Computed values

Compound	Symmetry	Functional	Result
Mn6CoRu	Cmmm, no. 65	r2SCAN	site moments (Co) 1.66 μB; site moments (Ru) 0.34 μB
K4CeY3Se8	R-3m, no. 166	r2SCAN+rVV10	site moments (Ce) 1.01 μB
V8Cr2Mn	C2/m, no. 12	r2SCAN	site moments (Cr) -0.86 μB; site moments (Mn) -1.23 μB
Sr2CoScPO3	P4/nmm, no. 129	r2SCAN	site moments (Co) 0.67 μB
Fr2AgF4	Cmce, no. 64	r2SCAN	site moments (Ag) 0.56 μB
CoMnGaO4	P4122, no. 91	r2SCAN+U	site moments (Co) -2.50 μB; site moments (Mn) 3.37 μB
GdBiCr2O8	Imm2, no. 44	r2SCAN+U	site moments (Gd) 6.87 μB
Ti2MnCoPt2Ga2	P-4m2, no. 115	r2SCAN	site moments (Ti) -0.27 μB; site moments (Mn) 3.42 μB; site moments (Co) -1.71 μB
Ni2PtCu3	R-3m, no. 166	r2SCAN	site moments (Pt) 0.06 μB
Ba2CoNpO6	Fm-3m	r2SCAN+U	site moments (Co) 2.57 μB; site moments (Np) 1.15 μB
Ni8Rh2Ge	C2/m	r2SCAN	site moments (Rh) 0.67 μB
Na3Ca2UO6	C2/m, no. 12	r2SCAN+U	site moments (U) 0.90 μB
Cu2MnZr8(PO4)12	P-1, no. 2	r2SCAN+U	site moments (Mn) 4.43 μB
Ca2CrF6	P21/c	r2SCAN+U	site moments (Cr) 3.12 μB
U2Pu3NbN6	C2/m, no. 12	r2SCAN	site moments (U) -0.88 μB; site moments (Nb) -0.38 μB
Ti3Mn3GeSi2	P-62m	r2SCAN	site moments (Ti) -0.59 μB; site moments (Mn) 3.24 μB; site moments (Ge) -0.09 μB
LiCrP2Se6	C2, no. 5	r2SCAN+rVV10	site moments (Cr) 2.88 μB
CrAu8Zn2	C2/m	r2SCAN	site moments (Cr) 3.77 μB
C26H24CuN6O6	P-1, no. 2	r2SCAN+rVV10	site moments (Cu) 0.64 μB
YCl2	R3m	r2SCAN+rVV10	site moments (Y) 0.33 μB
Ba2AlPuS5	Cmc21	r2SCAN+rVV10	site moments (Pu) 4.65 μB
VCr4Mn5	P4/mmm, no. 123	r2SCAN	site moments (V) -2.07 μB
FeCo7	Immm, no. 71	r2SCAN	site moments (Fe) 2.99 μB
K2RaMnV2O8	P-3m1, no. 164	r2SCAN+U	site moments (Mn) 4.23 μB; site moments (V) 0.07 μB